Computed values

According to PET-MAD-S 1.6 (machine-learned potential), Br4 K2 Pb1 (C2/m, #12) has a lowest zone-centre optic mode frequency (negative when imaginary) of 43.04 cm-1.

At the rev-vdW-DF2 level, ordered Ga0.5Al0.5As (P63mc, #186) (remark: doubtful) shows a density of electronic states g(E) within roughly 0.2 eV on either side of the Fermi level of 0.144 states/eV per atom.

At the HSE12 level, scheelite-type samarium arsenate (-0.8% biaxial strain in the (001) plane) shows a mean atomic volume of 12 Å³ per atom.

At the r²SCAN+rVV10 level, cubic perovskite CsCdF3 (Pm-3m) (remark: doubtful) shows a hole effective mass (harmonic mean over directions) of 1.060 mₑ.

According to MACE-MPA-0 (machine-learned potential), Mo3 V2 (R-3m, #166) has a ΔE_f of -0.1 eV/atom.

At the DFT-PBEsol level, Fe4 Hf1 Pt1 (F-43m, #216) (spins up-up-down-down) shows an average nearest-neighbor distance ⟨d_NN⟩ of 2.517 Å.

At the mBEEF level, HfTi3C3Si (R3m) shows a density of electronic states g(E) within roughly 0.2 eV on either side of the Fermi level of 0.276 states/eV per atom.

According to G0W0+BSE, Ba2 Bi1 O6 Ta1 (R-3, #148) (at 6 GPa) has a median of the optical transition energies of 6.492 eV.